First-principles data

We ran r2SCAN on HSE06 geometries on Au on Ga's site in zinc-blende GaP [F-43m] (charge -1, spin 1/2, about Cs symmetry, nucleus: P with 4 Ga at 2.35 to 2.37 Å, 3.84 Å from the atom with the most spin) (remark: the isotropic part lacks core polarization) and found that its isotropic ³¹P hyperfine coupling a is 24.6 MHz and its axial ³¹P hyperfine coupling b (A∥ = a + 2b) is 7.54 MHz.
We ran r2SCAN on HSE06 geometries on an In antisite on the P site (In(P)) in InP (indium phosphide) (charge +1, spin 3/2, about Td symmetry, nucleus: P with 4 In at 2.55 to 2.56 Å, 8.38 Å from the atom with the most spin, mean of 12 alike) (remark: the isotropic part lacks core polarization) and found that its isotropic ³¹P hyperfine coupling a is 8.17 MHz and its axial ³¹P hyperfine coupling b (A∥ = a + 2b) is 1.90 MHz.